Computed values

MGGAC predicts that Ca2STe (space group R3m) has a calculated smallest direct gap of 2.906 eV.

HSE06 predicts that CaCdZn2S4 (space group Amm2) (-1.5% uniaxial strain along [100]) has a calculated band gap of 2.75 eV.

PET-OMAD-S (machine-learned potential) gives Zr4GaSiC2 (space group P-6m2) a formation energy of -0.83 eV/atom.

PBEsol gives BeMg3Te4 (space group Cm) (-0.5% uniaxial strain along [010]) a lowest optical phonon at the zone centre (negative if imaginary) of 36.61 cm⁻¹, a mean electronic relative permittivity of 6.160 and a long-wavelength refractive index (mean over directions) of 2.482.

SevenNet-l3i5 (machine-learned potential) predicts that Ta3Ir2In3 (space group P-62m) (remark: doubtful: it relaxed to a cell whose proportions differ from the given one's by over 8%) has a bulk modulus of 146 GPa.

rev-vdW-DF2 gives Cs2AgRhF6 (space group Fm-3m) a calculated smallest direct gap of 1.286 eV.

HSE06 predicts that CsSnGaF6 (space group P1) (-3.6% uniaxial strain along [001]) (remark: doubtful: this method may have relaxed the cell to another structure than the given one) has a lowest optical phonon at the zone centre (negative if imaginary) of 18.33 cm⁻¹.

rMGGAC predicts that K2NaLiS2 (space group P-4m2) has a calculated smallest direct gap of 4.225 eV.

BEEF-vdW predicts that W4C3 (space group R3m) has a density of states within about 0.2 eV of the Fermi level of 0.475 states/eV per atom.

LDA gives Zn3Mg (space group P63/mmc) (on the lattice of Zn3Al) a density of states within about 0.2 eV of the Fermi level of 0.305 states/eV per atom.

HSE06 predicts that BaIr2Cd (space group R-3m) has a calculated band gap of 0.00 eV.

LDA predicts that Zr2N2Se (space group P63/mmc) has a lowest optical phonon at the zone centre (negative if imaginary) of 76.93 cm⁻¹.

r²SCAN predicts that Ga5AlPSb5 (space group P3m1) (remark: without LO-TO splitting) has a highest zone-center phonon frequency of 344 cm-1.

HSE12 predicts that InGaS2 (space group R3m) (-1% uniaxial strain along [0001]) has a calculated smallest direct gap of 2.246 eV.

revTPSS predicts that TiSi4C5 (space group I-4) (+1.2% biaxial strain in the (001) plane) has an energy relative to the unstrained cell of 2.786 meV/atom and a mean in-plane stress, positive in tension of 3.612 GPa.

HSE06 predicts that Ti2Au2CuZnAl2 (space group P-4m2) (on the lattice of Sc2Au2CuZnAl2) has a density of states within about 0.2 eV of the Fermi level of 0.401 states/eV per atom.